At the PBEsol level, Sr3PbTe4 in Pmmm (remark: doubtful) shows a hole effective mass (harmonic mean over directions) of 0.200 m_e.
According to r2SCAN, HgAl4As4Se in R3m has a hole effective mass (harmonic mean over directions) of 0.322 m_e.
At the PBEsol level, BeAu2Br4 in I-42m shows a hole effective mass (harmonic mean over directions) of 0.626 m_e.
At the r2SCAN+SOC level, Be2Zn2Te3S in Pm (remark: doubtful) shows a hole effective mass (harmonic mean over directions) of 0.311 m_e.
According to HSE06, AgCuHgSnSe4 in I-4 (remark: doubtful: the gap is so narrow that the bands may be inverted) has a hole effective mass (harmonic mean over directions) of 0.095 m_e.
At the PBEsol level, MgGa2SnN4 in I-42m shows a hole effective mass (harmonic mean over directions) of 0.354 m_e, a G_VRH of 77.64 GPa, a Young's modulus E in the Hill approximation of 199.8 GPa, a C11 of 209.2 GPa and a C12 of 126.6 GPa.
According to PBEsol, HfTi2GeC4 in P3m1 (remark: doubtful) has a hole effective mass (harmonic mean over directions) of 0.987 m_e.
At the mBJ level, MgSn3O4 in I4mm shows a hole effective mass (harmonic mean over directions) of 2.246 m_e.
According to r2SCAN, Zn2Hf2S5O in P1 has a hole effective mass (harmonic mean over directions) of 0.762 m_e, a Γ-point frequency of the computational cell's topmost phonon branch of 676.6 cm-1 and an energy of mixing ΔE_mix (reference states: ZnHfO3 and ZnHfS3, both in space group R3c) of 5.769 meV per atom.
According to HSE06, Zn4STe3 in I-42m has a hole effective mass (harmonic mean over directions) of 0.276 m_e, a G_VRH of 26.35 GPa, a Young's modulus E in the Hill approximation of 67.79 GPa, a C11 of 76.05 GPa, a C12 of 41.34 GPa and a C13 of 41.58 GPa.
According to r2SCAN, GaBiSSe3 in P1 has a hole effective mass (harmonic mean over directions) of 0.571 m_e.
According to AM05, AlGa2P2Sb in Cm (remark: doubtful) has a hole effective mass (harmonic mean over directions) of 0.187 m_e.
At the PBEsol level, CsTlTiCl5Br in Imm2 (remark: doubtful) shows a hole effective mass (harmonic mean over directions) of 1.202 m_e.
According to r2SCAN, Cd2ZnO3 in Cc (remark: doubtful: the gap is so narrow that the bands may be inverted) has a hole effective mass (harmonic mean over directions) of 0.170 m_e.
According to PBEsol, BaCaLaNbO6 in Cm (remark: doubtful) has a hole effective mass (harmonic mean over directions) of 1.432 m_e.
At the TASK level, Li2ZnF4 in I4/mmm shows a hole effective mass (harmonic mean over directions) of 1.266 m_e.
According to LDA, SrZnO2 in R-3m has a hole effective mass (harmonic mean over directions) of 1.248 m_e, a G_VRH of 12.67 GPa, a Young's modulus E in the Hill approximation of 36.01 GPa, a C11 of 94.49 GPa and a C12 of 44.78 GPa.
At the r2SCAN level, ZnBi2SnO6 in R3 shows a hole effective mass (harmonic mean over directions) of 2.177 m_e.
At the SCAN+rVV10 level, Lu2Sn2O7 in C2/m shows a hole effective mass (harmonic mean over directions) of 1.986 m_e.
At the r2SCAN level, Rb2KTeH in P4/mmm shows a hole effective mass (harmonic mean over directions) of 0.839 m_e.
According to HSE06, Ti2Si3C5 in Imm2 (remark: doubtful) has a hole effective mass (harmonic mean over directions) of 0.752 m_e.
At the PBEsol level, Ba2SF2 in P-3m1 (remark: doubtful) shows a hole effective mass (harmonic mean over directions) of 2.451 m_e.
According to MS2, LaPO3 in R3m has a hole effective mass (harmonic mean over directions) of 1.453 m_e.
According to mTASK, KAgGeCl6 in F-43m (remark: doubtful) has a hole effective mass (harmonic mean over directions) of 1.685 m_e.
At the TASK level, LiAgCl2 in I-42d shows a hole effective mass (harmonic mean over directions) of 4.423 m_e.
At the SCAN level, MgPbZnSe3 in P3m1 shows a hole effective mass (harmonic mean over directions) of 0.618 m_e.
At the PBEsol level, In4Al3P6As in Cm shows a hole effective mass (harmonic mean over directions) of 0.224 m_e, a G_VRH of 36.62 GPa, a Young's modulus E in the Hill approximation of 94.16 GPa, a ν (Hill average) of 0.286 and a calculated Vickers hardness (empirical relation) of 5.530 GPa.
At the PBEsol level, Sr3Ca3SiS8 in R-3m shows a hole effective mass (harmonic mean over directions) of 0.580 m_e, a G_VRH of 34.13 GPa, a Young's modulus E in the Hill approximation of 84.54 GPa, a C11 of 94.47 GPa and a C12 of 29.69 GPa.
According to PBEsol, K2P2SO5 in Imm2 (remark: doubtful) has a hole effective mass (harmonic mean over directions) of 3.545 m_e.
At the PBEsol level, Ga2Se5 in I4/m shows a hole effective mass (harmonic mean over directions) of 0.536 m_e, a G_VRH of 23.67 GPa, a Young's modulus E in the Hill approximation of 54.65 GPa, a C11 of 58.36 GPa and a C12 of -5.37 GPa.
At the PBEsol level, Mg6GeO8 in Fm-3m shows a hole effective mass (harmonic mean over directions) of 1.128 m_e, a G_VRH of 106.4 GPa, a Young's modulus E in the Hill approximation of 256.5 GPa, a C11 of 261.9 GPa and a C12 of 86.72 GPa.
At the mTASK level, AgCuAl2S4 in I-42m shows a hole effective mass (harmonic mean over directions) of 0.946 m_e.